Computed values

Crystal  Symmetry  Case  Method  Remark  Result
ZrO2  P42/nmc  Pb on Zr's site  G₀W₀@r²SCAN + r²SCAN relaxation energies  spin-orbit coupling matters here, and is left out; the host's gap may be too narrow; the carriers probably lie mostly on the host's atoms; not converged with the cell's size; not checked against measurements  ε(2-/0) − E$_v$ 2.99 eV
β-silicon nitride  -  Pt$_{i}$ defect, spin-polarized, total moment 1 μB at charge state +1 and 0 μB at charge state 0  r2SCAN  this method missed its lab check  ε(0/+) − E$_v$ 1.22 eV; E$_c$ − ε(0/+) 3.77 eV
GaN (gallium nitride)  -  Rh$_{Ga}$ defect, spin-polarized, total moment 0 μB at charge state +2 and 1 μB at charge state +1  DD-r²SCAN  -  ε(+/2+) − E$_v$ 1.03 eV; E$_c$ − ε(+/2+) 2.66 eV
cross-layer V_S–V_S divacancy in free-standing monolayer 1T-SnS$_2$  -  -  r²SCAN+rVV10  such values missed their lab check  ε(-/0) − E$_v$ 2.30 eV; E$_c$ − ε(-/0) -0.35 eV; position of the 0/-1 defect transition level relative to E$_{vac}$ -4.81 eV; ε(2-/-) − E$_v$ 2.68 eV; E$_c$ − ε(2-/-) -0.73 eV; position of the -1/-2 defect transition level relative to E$_{vac}$ -4.43 eV